## rhombohedral BiAgS$_2$ (R$\bar{3}$m)
PBE results
calculated E$_g$ (direct): 1.185 eV

## trigonal ZnCd$_2$Cl$_6$ (P$\bar{3}$m1)
HSE06@PBE results
calculated E$_g$ (direct): 4.907 eV